Computed values

- MnPdNi4 in F-43m, spins up-up-down-down: LDA net magnetic moment μ 0.00 μ_B/atom
- Al3NiS6 in No. 148: PBEsol net magnetic moment μ 0.09 μ_B/atom
- SrSn2NiF8 in No. 10, in the SrCo2NiF8 lattice: r2SCAN net magnetic moment μ 0.17 μ_B/atom
- VWS3Se in No. 156, at 2 GPa: LDA net magnetic moment μ 0.06 μ_B/atom
- CrHgO2 in No. 166, parallel spins: mBEEF net magnetic moment μ 0.60 μ_B/atom
- SrHfFe4Ge4 in No. 12: SCAN net magnetic moment μ 0.88 μ_B/atom
- Ru2CoPt4Cu in No. 123, -1.5% isotropic strain within the (001) plane: rVV10 net magnetic moment μ 0.55 μ_B/atom
- Zn2V3MnO8 in No. 166, +1.5% isotropic strain within the (0001) plane: PBEsol net magnetic moment μ 0.70 μ_B/atom
- TaCo6Ti5 in No. 65: r2SCAN net magnetic moment μ 0.54 μ_B/atom
- MnCoZn4 in No. 71: HSE06 net magnetic moment μ 0.98 μ_B/atom
- Co3Ni5Sn4 in No. 156: LDA (remark: doubtful) net magnetic moment μ 0.09 μ_B/atom
- ZrVS2Se2 in No. 164, -1% isotropic strain within the (0001) plane: rev-vdW-DF2 net magnetic moment μ 0.15 μ_B/atom